{"formula": "amorphous InGaZnO4 (cooled at 3 K/ps)", "case": "O atom (bonded to 1 In and 2 Ga at 1.89 to 2.09 Å), defect-free, quenched sample 8", "xc": "LAK on r2SCAN geometries", "remark": "such values missed their lab check; a learned potential made the glass", "¹⁷O quadrupolar coupling constant C_Q [MHz]": 3.49}